First-principles data

Compound, Symmetry, Functional, Remark, ΔH_f [eV/atom], measured
anti-NiAs-type NbN, -, PET-OMAD-S (machine-learned potential), -, -1.3, NbN (phase not stated): formation enthalpy = -56.2 kcal/mol (298 K)
TlGa3AlP5, R3m, PET-MAD-S 1.6 (machine-learned potential), -, -0.4, -
Au2CuClBr2, P3m1, DFT (LDA), doubtful: it includes the strain energy of another functional's geometry, 0.0, -
SnO2, P42/nmc, MACE-MPA-0 (machine-learned potential), -, -1.7, "SnO2 (tetragonal, P42/mnm): formation enthalpy = -580.7 kJ/mol (298 K)"